We ran rev-vdW-DF2 on MnS3Sb (C2/m) and found that its average distance from the Sb site to its 4 nearest neighbors is 2.720 Å.
We ran DFT (PBEsol) on AlIn2N2Sb (Pm) and found that its average distance from the Sb site to its 4 nearest neighbors is 2.975 Å.
When AlAs2Ga2Sb (Cm) is calculated with r2SCAN meta-GGA, the average distance from the Sb site to its 4 nearest neighbors is 2.632 Å.
We ran r2SCAN meta-GGA on B6N5Sb (Cm) and found that its average distance from the Sb site to its 4 nearest neighbors is 2.450 Å.
We ran DFT (PBEsol) on ordered Ba0.5Ca0.5Mg2Sb2 (P2/m) and found that its average distance from the Sb site to its 4 nearest neighbors is 2.872 Å.
When ordered Ga0.75Al0.25Sb0.25As0.75 (Cm) is calculated with DFT (PBE), the average distance from the Sb site to its 4 nearest neighbors is 2.640 Å.
We ran DFT (PBEsol) on ordered In0.25Al0.75Sb0.5As0.5 (C2) and found that its average distance from the Sb site to its 4 nearest neighbors is 2.691 Å.
When Al6N5Sb (Cm) is calculated with r2SCAN meta-GGA, the average distance from the Sb site to its 4 nearest neighbors is 2.799 Å.
When ordered ZnSi0.5Ge0.5Sb2 (Pc) is calculated with r2SCAN meta-GGA, the average distance from the Sb site to its 4 nearest neighbors is 2.631 Å.
We ran DFT (PBE) on AlAs5Ga6Sb2 (Cm) and found that its average distance from the Sb site to its 4 nearest neighbors is 2.648 Å.
We ran DFT (PBE) on silver antimonate (AgSbO3) (C2/c) and found that its average distance from the Sb site to its 4 nearest neighbors is 1.928 Å.
We ran DFT (PBEsol) on ordered In0.25Ga0.75Sb0.75As0.25 (Cm) and found that its average distance from the Sb site to its 4 nearest neighbors is 2.682 Å.
When ordered In0.5Ga0.5Sb (Cm) is calculated with DFT (PBE), the average distance from the Sb site to its 4 nearest neighbors is 2.785 Å.
When AlGa2In3Sb6 (C2) is calculated with DFT (PBEsol), the average distance from the Sb site to its 4 nearest neighbors is 2.740 Å.
We ran DFT (PBEsol) on AlGa3In2Sb6 (Cm) and found that its average distance from the Sb site to its 4 nearest neighbors is 2.712 Å.